Simulation summary

| Crystal | Theory | Remark | Result |
|---|---|---|---|
| Cu(111) on top of Zr-ended CaZrO3(010) | r2SCAN+rVV10 | this method failed a lab check: a work of adhesion's change between two substrates | work of separation 1.17 J/m2; adhesion work (no more than twice the surface energy of the metal) 1.17 J/m2; equilibrium wetting angle θeq 112 degrees |
| NaNO3(0001) [R-3c] covered by AlF3(10-11) [R-3c] | r2SCAN+rVV10 | - | work of separation 1.07 J/m2; shortest film–substrate distance 2.05 Å; interfacial dipole shift 2.32 eV |
| ZrSi/AlGaAs2(001) interface | r2SCAN with HSE06 band edges | this method failed a lab check: a barrier's change between two contacts on one III–V crystal; this method failed a lab check: a barrier's change between two nitrides or other such compounds on Si or Ge | electron Schottky barrier 0.94 eV; hole Schottky barrier 0.80 eV |
| AlAs0.75Sb0.25/In0.625Ga0.375As, (001) orientation, at the in-plane lattice constant of InP | HSE06+SOC | - | Ec(In0.625Ga0.375As) - Ec(AlAs0.75Sb0.25) -0.779 eV; Ev(AlAs0.75Sb0.25) - Ev(In0.625Ga0.375As) -0.185 eV; calculated bandgap of AlAs0.75Sb0.25 1.500 eV; calculated bandgap of In0.625Ga0.375As 0.536 eV |